{"compound": "SrZnB2O5", "space_group": "C2", "system": "neutral Zn interstitial, 27-atom cell, from the pure elements", "method": "HSE06", "remark": "doubtful: it includes the strain energy of another functional's geometry", "defect formation enthalpy ΔHf [eV]": 2.7}
{"compound": "AlRbPH", "space_group": "P6_3mc", "system": "(11-20)-oriented surface, 9.9 Å thin film", "method": "LDA", "E_vac − E_VBM [eV]": 3.6}
{"compound": "VOBr2", "space_group": "Immm", "system": "2D form, 2 ML", "method": "LDA", "cleavage energy [J/m2]": 0.2}
{"compound": "Ni2CoFe", "space_group": "P-3m1", "system": "(11-20)-oriented surface, 4.9 Å thin film", "method": "optB88-vdW", "remark": "doubtful: it includes the strain energy of another functional's geometry", "γ_surf [J/m2]": 2.8}
{"compound": "Al6Mn", "space_group": "Cmcm", "system": "W_{Mn}, 1 out of 4", "method": "HSE06", "substitutional energy [eV]": -0.9}
{"compound": "Ni3Se4O10Cl2", "space_group": "C2/m", "system": "Bi_{Se}, 1 out of 8", "method": "mBEEF", "remark": "not the ground state", "net μ_spin per cell [Bohr magnetons]": 11, "largest on-site spin moment [Bohr magnetons]": 1.657}
{"compound": "famatinite-type Cu3AsSe4", "system": "Cd_{As}, 1 out of 4", "method": "PBEsol", "density of states within about 0.4 eV of the Fermi energy [states/eV per atom]": 0.476}
{"compound": "RhLaP", "space_group": "I4_1md", "system": "(110)-oriented surface, 4.3 Å thin film", "method": "HSEsol+SOC", "density of states within about 0.2 eV of the Fermi energy [states/eV per atom]": 0.522}
{"compound": "Hf3Te2", "space_group": "I4/mmm", "system": "Sn_{Hf} (10-fold site), 1 out of 15", "method": "SevenNet-l3i5 (machine-learned potential)", "remark": "doubtful: it includes the strain energy of another functional's geometry", "substitutional energy [eV]": 0.5}
{"compound": "InTlF3", "space_group": "C2/m", "system": "(110)-oriented surface, 8.4 Å thin film", "method": "vdW-DF3-opt1", "E_vac − E_VBM [eV]": 6.2}
{"compound": "Rh4Mo", "space_group": "I4/mmm", "method": "vdW-DF-cx", "volume [Å³ per atom]": 14}
{"compound": "Hf2ZrNbN4", "space_group": "R-3m", "method": "r²SCAN+D3(BJ)", "volume [Å³ per atom]": 11}
{"compound": "SnCu8", "space_group": "I4/mmm", "system": "Sn_{Cu}⁰ (next to 10 Cu and 2 Sn), Cu-rich case, periodic cell with 27 atoms", "method": "r²SCAN+SOC", "remark": "doubtful: it includes the strain energy of another functional's geometry", "defect formation enthalpy ΔHf [eV]": 1.0}
{"compound": "Y5PtTe4", "space_group": "I4/mmm", "system": "(110) surface, 6.0 Å film", "method": "PBEsol", "density of states within about 0.2 eV of the Fermi energy [states/eV per atom]": 0.841}
{"compound": "PbPdF4", "space_group": "I4/mcm", "method": "PBEsol", "calculated largest energy gap near the Fermi level [eV]": 0.981, "calculated electronic gap between occupied and empty levels [eV]": 0.981}
{"compound": "Zr3Lu4O12", "space_group": "P-1", "system": "Zr_{Lu}⁰ (site 1 of 2), 38-atom supercell", "method": "r²SCAN+D3(BJ)-ATM", "calculated largest energy gap near the Fermi level [eV]": 3.924, "calculated electronic gap between occupied and empty levels [eV]": 0.659}
{"compound": "IrLaCaSr2", "space_group": "P4/mmm", "system": "Ni_{Ir}, 1 out of 6", "method": "vdW-DF-C09", "density of states within about 0.4 eV of the Fermi energy [states/eV per atom]": 0.758}
{"compound": "ZnPt5Sc2", "system": "(100)-oriented film, ~8 Å thick, indexed on the ordered crystal's axes, outermost Pt replaced by Rh", "method": "r²SCAN", "work function Φ [eV]": 4.0}
{"compound": "BaRh2F12", "space_group": "P-1", "system": "sheet, 2 layers", "method": "r²SCAN", "largest on-site spin moment [Bohr magnetons]": 1.064}
{"compound": "MoTi", "space_group": "Pmmn", "method": "optB88-vdW", "density of states within about 0.4 eV of the Fermi energy [states/eV per atom]": 1.039}
{"compound": "CdSb2", "space_group": "I4_122", "system": "Si_{Sb}, 1 out of 16", "method": "PET-OMat-S (machine-learned potential)", "substitutional energy [eV]": 0.7}
{"compound": "Zn3Mg2S5", "space_group": "Imm2", "system": "(100)-oriented surface, 7.7 Å thin film", "method": "r²SCAN", "E_vac − E_CBM [eV]": 3.1}
{"compound": "Sn4In3AgBa2", "space_group": "C222", "system": "Ga_{Sn} (site 1 of 3), 1 out of 12", "method": "r²SCAN", "density of states within about 0.4 eV of the Fermi energy [states/eV per atom]": 0.300}
{"compound": "W3NbS3Se5", "space_group": "Pm", "system": "Va_{Se}⁰ (site 1 of 5), 24-atom supercell, elemental reference states", "method": "rVV10", "defect formation enthalpy ΔHf [eV]": 2.3}